According to RPBE, V$_{Mo}^{0}$ in a sheet of MoS$_2$ (biaxial strain ε$_∥$ = -2.4%, cell size 36 atoms) has an EA of 5.2 eV.
At the PBEsol level, an atomically thin sheet of PtSSe (space group #156) (1 monolayer) (remark: doubtful) shows an EA of 4.1 eV.
As measured, TiO2 (rutile, P42/mnm) has an electron affinity of 3.9 eV (approximate). At the PBEsol level, the (1 0 0) face of rutile TiO$_2$ (space group #136) (t$_{film}$ = 6.9 Å) shows an EA of 5.7 eV.
When ZrO2 (phase not stated) is measured, the electron affinity is 2.5 eV. At the PBEsol level, the (0 0 1) face of baddeleyite (ZrO$_2$) (t$_{film}$ = 8.0 Å) shows an EA of 3.3 eV.
Experimentally, InCuS2 (chalcopyrite, I-42d) has an electron affinity of 4.04 eV. According to PBE, the (1 1 0) face of chalcopyrite InCuS$_2$ (t$_{film}$ = 7.8 Å) has an EA of 4.3 eV.
According to PBE, the (11$\bar{2}$0) face of Ga$_5$P$_2$As$_3$ (space group #160) (t$_{film}$ = 7.9 Å) has an EA of 3.9 eV.
According to HSE06@PBE, the (11$\bar{2}$0) face of SrBaF$_4$ (space group #166) (t$_{film}$ = 4.3 Å) has an EA of 1.0 eV.
At the r2SCAN+rVV10 level, an atomically thin sheet of Bi$_2$BrI$_5$ (space group #8) (1 monolayer) (remark: doubtful) shows an EA of 3.9 eV.
According to r²SCAN, the (11$\bar{2}$0) face of In$_2$NAs (space group #160) (t$_{film}$ = 3.9 Å) has an EA of 3.8 eV.
Experimentally, GaSe (phase not stated) has an electron affinity of 3.35 eV. According to LAK, a sheet of β-GaSe (space group P63/mmc) (1 layer) has an EA of 3.3 eV.
According to r²SCAN, the (11$\bar{2}$0) face of GaIn$_2$P$_3$ (space group #156) (t$_{film}$ = 10.1 Å) has an EA of 4.1 eV.
When GaN (P63mc) is measured, the electron affinity is 4.1 eV (n-type). According to vdW-DF-cx, the (1 1 0) face of zinc-blende GaN (space group #216) (t$_{film}$ = 4.8 Å) has an EA of 4.5 eV.